Formula  Space group  Case  Theory  Total energy minus that of the P4/nmm configuration in which 100% of pairs are unlike [meV/atom]
MoWO6  P4/nmm, #129  P4/nmm order with 33% unlike pairs  PET-OMAD-S (machine-learned potential)  -1.159